First-principles data

Q: What does LDA give for Nb2As3P in Cm (remark: doubtful: it includes the strain energy of another functional's geometry)?
A: The formation energy referenced to the C2/m phases of NbAs2 and NbP2 is 6.471 meV atom⁻¹.